DFT results

Hf₄Nb₄ZnIn (Cmmm); AM05; density of states within about 0.4 eV of the Fermi level 0.910 states/eV per atom
CrMo₃Ru₂ (R3̄m); WC; density of states within about 0.4 eV of the Fermi level 0.777 states/eV per atom
NiPt₂Co (P4/mmm); LDA (VWN); density of states within about 0.4 eV of the Fermi level 1.437 states/eV per atom; spin polarisation near the Fermi level -51.60 %; largest spin moment on one atom 1.891 μB
BaMg (Pmma); LDA; density of states within about 0.4 eV of the Fermi level 0.994 states/eV per atom
Nb₃Cu₂AuZn₆ (Cmmm); r²SCAN; density of states within about 0.4 eV of the Fermi level 0.376 states/eV per atom; highest zone-centre vibration of the computed cell 243.6 cm⁻¹; energy of mixing from NbCuZn2 and NbAuZn2 in the P4/mmm structure -0.285 meV/atom
MnIr5 (P2/m); optPBE-vdW; density of states within about 0.4 eV of the Fermi level 0.992 states/eV per atom; spin polarisation near the Fermi level 23.10 %; largest spin moment on one atom 2.528 μB
TaCrCoPt (P2/m); GGA-PBEsol; density of states within about 0.4 eV of the Fermi level 0.965 states/eV per atom; spin polarisation near the Fermi level 9.88 %
AlB2-type HfB₂ (P6/mmm); OFR2; density of states within about 0.4 eV of the Fermi level 0.095 states/eV per atom
Zr₃V₃Au₂ (R32); r2SCAN+D3(BJ); density of states within about 0.4 eV of the Fermi level 0.912 states/eV per atom; energy of mixing from V3Au and Zr3Au in the Pm-3n structure 65.89 meV/atom
V₂MnRu₂Ir (I4/mmm); GGA-PBEsol (remark: not the ground state); density of states within about 0.4 eV of the Fermi level 1.086 states/eV per atom; spin polarisation near the Fermi level 13.77 %; highest zone-centre vibration of the computed cell 264.2 cm⁻¹; largest spin moment on one atom 3.553 μB
rhombohedral V₂O₃; TASK; density of states within about 0.4 eV of the Fermi level 0.612 states/eV per atom; spin polarisation near the Fermi level 100 %; largest spin moment on one atom 2.047 μB [measured: ordered moment 1.2 μB (for V)]
Hf₃Zr₃AuSn (R3); r2SCAN+SOC; density of states within about 0.4 eV of the Fermi level 0.780 states/eV per atom